Simulation summary

Ru at the Σ17 (410)[001] symmetric tilt grain boundary in fcc Cu, replacing Cu, 3.79 solute atoms per nm²; DFT-PBEsol (remark: the functionals differ on the solute's moment); magnetic moment of the Ru solute 0.00 μB